Computed values

When the Ti3SiO(130) surface in Cmcm is calculated with r2SCAN meta-GGA, the surface formation energy is 1.58 J m-2.
When the NbV2Ga(100) surface in P4_2/mmc is calculated with r2SCAN meta-GGA, the surface formation energy is 2.21 J m-2.
We ran r2SCAN meta-GGA on the BaSb2Te4(101) surface in Pnma and found that its surface formation energy is 0.32 J m-2.
When the Fe2GeO5(112) surface in P4_2/mbc is calculated with r2SCAN meta-GGA, the surface formation energy is 1.06 J m-2.
We ran r2SCAN meta-GGA on the NiTi6N7(010) surface in C2/m and found that its surface formation energy is 1.51 J m-2.
When the (01-12) surface of MgNb2O6 in P3 is calculated with r2SCAN meta-GGA, the surface formation energy is 1.00 J m-2.
We ran r2SCAN+rVV10 on the (01-12) surface of 1T-MoS2 in P-3m1 (remark: perhaps lowered by a distortion) and found that its surface formation energy is 0.27 J m-2.
When the Ti3NbFe6Sb4(100) surface in Cmm2 is calculated with r2SCAN meta-GGA, the surface formation energy is 1.47 J m-2.
We ran DFT (PBEsol) on the TiTa2W2B4C3(0001) surface in P-6m2 and found that its surface formation energy is 4.45 J m-2.
We ran r2SCAN meta-GGA on the CoAuO2(10-10) surface in P6_3/mmc (no spin) and found that its surface formation energy is 1.29 J m-2.
When the (100) surface of HgCdSi2P4 in I-4 is calculated with r2SCAN+rVV10, the surface formation energy is 1.10 J m-2.
We ran r2SCAN meta-GGA on the YPaOs(102) surface in Pnma and found that its surface formation energy is 1.39 J m-2.
We ran r2SCAN meta-GGA on the SrPdSi(421) surface in P2_13 and found that its surface formation energy is 1.13 J m-2.
We ran r2SCAN meta-GGA on the CeMnFeB6(11-2) surface in C2/m and found that its surface formation energy is 2.33 J m-2.
When the (010) surface of Ti2VGa in Cmcm is calculated with DFT (PBEsol), the surface formation energy is 2.24 J m-2.
When the Cs4AgAu3(211) surface in Im-3m is calculated with r2SCAN meta-GGA, the surface formation energy is 0.20 J m-2.
We ran r2SCAN meta-GGA on the KTlHfTiTe4(011) surface in P2/m and found that its surface formation energy is 0.31 J m-2.
We ran r2SCAN meta-GGA on the Pb2ZrTiO6(100) surface in I4mm and found that its surface formation energy is 0.99 J m-2.
When the Sr2MgMn2As2O2(106) surface in I4/mmm is calculated with r2SCAN meta-GGA (remark: may be polar), the surface formation energy is 1.26 J m-2.
When the (101) surface of Ho2Rh3Ge5 in Ibam is calculated with r2SCAN meta-GGA, the surface formation energy is 1.08 J m-2.
When the (101) surface of Na4CdO3 in I-4m2 is calculated with r2SCAN+rVV10, the surface formation energy is 0.54 J m-2.
When the Cr2N(10-10) surface in P-31m is calculated with r2SCAN meta-GGA, the surface formation energy is 2.18 J m-2.
We ran r2SCAN meta-GGA on the FePd6Au(112) surface in C2/m and found that its surface formation energy is 1.46 J m-2.
When the LuCo4Ge2(211) surface in P4_2/mnm is calculated with r2SCAN meta-GGA, the surface formation energy is 1.62 J m-2.
When the HfTaFe6(10-10) surface in P-6m2 is calculated with r2SCAN meta-GGA, the surface formation energy is 2.55 J m-2.
We ran r2SCAN+rVV10 on the NO2(001) surface in Pnma and found that its surface formation energy is 0.15 J m-2.
When the Zn2SiO4-III(011) surface in Pnma is calculated with r2SCAN meta-GGA, the surface formation energy is 0.88 J m-2.
When the Mg2NiRh5B2(100) surface in P4/mbm is calculated with r2SCAN meta-GGA, the surface formation energy is 2.14 J m-2.
When the GaAl2V3O12(10-1) surface in C2 is calculated with r2SCAN meta-GGA, the surface formation energy is 0.88 J m-2.
We ran r2SCAN meta-GGA on the Mg3MoN4(110) surface in C2 (remark: may be polar) and found that its surface formation energy is 1.61 J m-2.
We ran r2SCAN meta-GGA on the Nb2Fe(116) surface in I4/mmm and found that its surface formation energy is 2.53 J m-2.
We ran r2SCAN+U on the Mg2Fe3SbO9(0001) surface in P6_3/mcm and found that its surface formation energy is 1.30 J m-2.